Computed values

| crystal | symmetry | case | theory | remark | result |
|---|---|---|---|---|---|
| TaVSe5 | Pm | +2% biaxial strain parallel to (001), zero out-of-plane strain | PBE+D3(BJ) | doubtful: the gap is so narrow that the bands may be inverted | hole mass (harmonic mean over directions) 1.466 m_e |
| Al2SeS | R3m | at p = 3 GPa | r2SCAN+rVV10 | - | hole mass (harmonic mean over directions) 0.461 m_e |
| Lu3NbO7 | Cmmm | - | DFT (PBE) | doubtful | hole mass (harmonic mean over directions) 1.531 m_e |
| GeHf3O8 | Immm | - | DFT (PBEsol) | - | hole mass (harmonic mean over directions) 1.825 m_e |
| SnPt2S6 | P-3m1 | - | PBE+D3(BJ) | doubtful: the gap is so narrow that the bands may be inverted | hole mass (harmonic mean over directions) 1.194 m_e |
| LaCuNCl | R3m | - | DFT (PBE) | doubtful | hole mass (harmonic mean over directions) 2.193 m_e |
| YScAl2O6 | I-42m | - | rVV10+U | - | hole mass (harmonic mean over directions) 1.062 m_e |
| Ga3Al2N5 | R3m | -0.75% biaxial strain in the (0001) plane | DFT (PBEsol) | - | hole mass (harmonic mean over directions) 0.552 m_e; energy relative to the unstrained cell 1.841 meV/atom; mean in-plane stress, positive in tension -3.500 GPa |
| WMoO6 | C2/m | - | DFT (PBE) | doubtful: the gap is so narrow that the bands may be inverted | hole mass (harmonic mean over directions) 1.901 m_e |
| K2LiLuCl6 | R-3m | - | WC | - | hole mass (harmonic mean over directions) 1.614 m_e |
| K2CuBiBr6 | Fm-3m | - | DFT (PBEsol) | - | hole mass (harmonic mean over directions) 0.359 m_e |
| Ba2CaSn3O9 | P-3m1 | on the lattice of Ba2CaTi3O9 | DFT (PBEsol) | doubtful | hole mass (harmonic mean over directions) 1.007 m_e |